Computed values

Task: estimate the HSE06 result for Ba₃La₃As₂PSe₃ (Cm).
Answer: Hill-averaged shear modulus GH 31.48 GPa, E_Hill 78.45 GPa, enthalpy of mixing ΔH_mix from the R3m end members BaLaPSe and BaLaAsSe 0.692 meV atom⁻¹, νH 0.246, polycrystalline longitudinal sound velocity 4.200 km/s and vt (polycrystal) 2.438 km/s

Q: What does EAM (force field) give for intermetallic Fe₃Co (P4/nmm)?
A: The Hill-averaged shear modulus GH is 74.69 GPa, the E_Hill is 196.7 GPa, the C11 is 224.8 GPa, the C12 is 155.5 GPa, the C13 is 155.3 GPa and the C33 is 226.4 GPa.

Task: estimate the EAM (force field) result for intermetallic PtCuAl₃ (P3m1) (remark: doubtful: it relaxed to a cell whose proportions differ from the given one's by over 8%).
Answer: Hill-averaged shear modulus GH 12.62 GPa, E_Hill 36.13 GPa, C11 108.5 GPa, C12 99.77 GPa, C13 59.99 GPa and C33 130.7 GPa

Task: estimate the rev-vdW-DF2 result for Ga2PbBr6 (R3).
Answer: Hill-averaged shear modulus GH 5.32 GPa, E_Hill 13.61 GPa, C11 21.36 GPa, C12 7.09 GPa, C13 4.19 GPa and C33 19.25 GPa